DFT results

[PBE] Y4OsBr4 [C2/c], no spin: computed direct gap Eg^dir = 0.72 eV
[HSE06] HgZnS2 [I-42d]: computed direct gap Eg^dir = 1.63 eV
[HSE06] RhAsS [Pca21]: computed direct gap Eg^dir = 2.31 eV
[PBE] Ag2CuMnO4 [C2]: computed direct gap Eg^dir = 0.24 eV
[HSE06] CuCrF6 [P-1]: computed direct gap Eg^dir = 3.08 eV, density = 3.71 g/cm³
[HSE06] Ni2Se3S [P21]: computed direct gap Eg^dir = 1.13 eV
[HSE06] La3WN5 [I4/mcm]: computed direct gap Eg^dir = 1.60 eV
[r2SCAN+D4] (S2N2)(SF2)2 [P-1]: computed direct gap Eg^dir = 2.05 eV
[r²SCAN] Ta2O3I4 [I41]: computed direct gap Eg^dir = 1.71 eV
[HSE06] La2Be2O5 [C2/c]: computed direct gap Eg^dir = 5.78 eV, density = 6.11 g/cm³; vs experiment: density 6.061 g/cm³ (monoclinic, single crystal)
[r2SCAN+rVV10] NiRe2O8 [C2/m]: computed direct gap Eg^dir = 2.89 eV
[HSE06] Lu3O4Cl [R-3m]: computed direct gap Eg^dir = 5.14 eV
[HSE06] LiBaAsP6 [P-1]: computed direct gap Eg^dir = 2.35 eV
[HSE06] SrCaSi2N4 [C2]: computed direct gap Eg^dir = 5.14 eV
[HSE06] Mg2ZnP2 [P-3m1]: computed direct gap Eg^dir = 1.99 eV
[r2SCAN+rVV10] KMg2PCl2 [P-3m1]: computed direct gap Eg^dir = 3.15 eV
[HSE06] AlBO3 [P21/c]: computed direct gap Eg^dir = 7.99 eV
[HSE06] antifluorite K2PtCl6: computed direct gap Eg^dir = 3.16 eV
[r2SCAN+U] Cr4B6O15 [P21]: computed direct gap Eg^dir = 3.58 eV
[r2SCAN+U] FeTiO3 [P-1]: computed direct gap Eg^dir = 2.00 eV
[r2SCAN+rVV10] In2Po2Te [Cc]: computed direct gap Eg^dir = 0.52 eV
[HSE06] Rb3Bi2Br9 [R3]: computed direct gap Eg^dir = 4.34 eV; vs experiment: Rb3Bi2Br9 (orthorhombic, Pnma): band gap 2.62 eV
[r²SCAN] Ba3Pb3V4O16 [P1]: computed direct gap Eg^dir = 3.63 eV
[r2SCAN+U] CsKMo2F6 [F-43m]: computed direct gap Eg^dir = 1.44 eV